Formula	System	Functional	Remark	BE(Hf 4f7/2) relative to E_vac of the surface prior to adsorption (single-line experimental calibration) [eV]
amorphous HfO2 surface with F at an areal density of 6.7 atoms/nm²	surface Hf atom (bonded to 5 O and F, and to Cl of the adsorbate; 3.4 Å below the adsorbate-free surface's top heavy atom) beside intact adsorbed AlCl3, coverage 0.84 per nm²	PBEsol ΔSCF on r2SCAN+rVV10 geometries	its lab check passed, but had no case like this; one small patch, and a learned potential made the glass; the surface is metastable, as it has a lower form; its calibration, in a metal, may not carry over; less sure for a transition metal in a compound	22.12